Calculated properties

α-VIr in Cmmm; DFT-HSE06 (remark: in its own antiferromagnetic order); total magnetic moment per atom 0.00 μ_B/atom
trirutile cobalt(II) antimonate; optB88-vdW (remark: in its own antiferromagnetic order); total magnetic moment per atom 0.00 μ_B/atom
D03 Fe3Ga in Fm-3m; r²SCANh; total magnetic moment per atom 2.13 μ_B/atom
cubic Laves phase cerium dialuminide; optB88-vdW; total magnetic moment per atom 0.33 μ_B/atom